DFT results

TiPd2 [I4/mmm], +1% uniaxial strain along [100] by vdW-DF2 => density of states within about 0.2 eV of the Fermi level 0.723 states/eV per atom, mean Fermi velocity 2.888 10⁵ m/s, uniaxial stress, positive in tension -0.791 GPa
TaNbCrRu [P4mm, No. 99] by HSE06 => density of states within about 0.2 eV of the Fermi level 0.241 states/eV per atom, mean Fermi velocity 5.270 10⁵ m/s
NiPdZn2As2 [P-4m2, No. 115] by r²SCAN => density of states within about 0.2 eV of the Fermi level 0.324 states/eV per atom
YMoB4 [P6/mmm] by MS1 => density of states within about 0.2 eV of the Fermi level 0.287 states/eV per atom
Mg2HfZn6 [P6/mmm] by LDA => density of states within about 0.2 eV of the Fermi level 0.407 states/eV per atom
BaCaLa2Ir [P4/mmm, No. 123] by HSE06 => density of states within about 0.2 eV of the Fermi level 0.624 states/eV per atom
YPt4In [F-43m] by GAM => density of states within about 0.2 eV of the Fermi level 0.606 states/eV per atom
LuO2 [P-1] by r2SCAN+SOC => density of states within about 0.2 eV of the Fermi level 0.501 states/eV per atom
AgBTe2 [C2/m] by LDA => density of states within about 0.2 eV of the Fermi level 0.289 states/eV per atom
Ti2MoZn3 [P4/mmm, No. 123] by v2-sregTM => density of states within about 0.2 eV of the Fermi level 0.824 states/eV per atom
NiAuSn [I4/mmm], -1.5% uniaxial strain along [100] by HISS+SOC => density of states within about 0.2 eV of the Fermi level 0.401 states/eV per atom
CoNi3Al2 [P2/m, No. 10] by r²SCAN => density of states within about 0.2 eV of the Fermi level 0.522 states/eV per atom, spin polarisation near the Fermi level -24.14 %, largest spin moment on one atom 1.887 μB